DFT results

r²SCAN predicts that Sr<sub>2</sub>PdPt<sub>3</sub>Si<sub>4</sub> (P-4m2) has an absorption of a small sphere in water (400 to 700 nm) of 31 μm²/μm³ and an absorption of a small sphere in water (700 to 1350 nm) of 4.7 μm²/μm³. r²SCAN gives SrCu<sub>2</sub>Ge<sub>2</sub> (I4/mmm) an elastic constant (C11) of 163 GPa, an elastic constant (C12) of 26.0 GPa, an elastic constant (C13) of 52.4 GPa, an elastic constant (C33) of 137 GPa, an elastic constant (C44) of 48.8 GPa and an elastic constant (C66) of 36.4 GPa. r2SCAN+rVV10 shifted to the HSE06 gap predicts that Lu<sub>3</sub>SCl<sub>7</sub> (P3m1) has an onset of direct absorption at 1 per μm of 5.14 eV, a calculated onset above band gap of 0.18 eV, an onset of direct absorption at 10 per μm of 5.34 eV, a direct absorption at 589 nm of 0.00 per μm and an efficiency of an ideal solar cell 0.5 μm thick by direct absorption of 0.0 %. r2SCAN+U predicts that MnP<sub>2</sub>O<sub>6</sub> (C2/c) has an elastic constant (C44) of 52.6 GPa, an elastic constant (C55) of 29.8 GPa, an elastic constant (C66) of 30.4 GPa, an elastic constant (C15) of 3.3 GPa, an elastic constant (C25) of -5.5 GPa and an elastic constant (C35) of -1.3 GPa. r²SCAN predicts that La<sub>2</sub>Pd<sub>2</sub>AsP (P-6m2) has a states at the Fermi level of 0.14 per eV per atom. r2SCAN+rVV10 predicts that LiH<sub>2</sub>I (Cmcm) has a hole density of states mass of 3.3 m_e, an effective density of valence states at 300 K of 1.5e+20 per cm³ and a distance to the next valence band of 0.13 eV. HSE predicts that SrCaZr<sub>8</sub>(PO<sub>4</sub>)<sub>12</sub> (P-1) has a calculated band gap with spin-orbit coupling of 6.29 eV. r2SCAN+rVV10 predicts that Ba6AsN2Br3 (C2/m) has a nearest neighbours (Ba–N) of 2.79 Å, a nearest neighbours (Ba–As) of 3.16 Å and a nearest neighbours (Ba–Br) of 3.29 Å.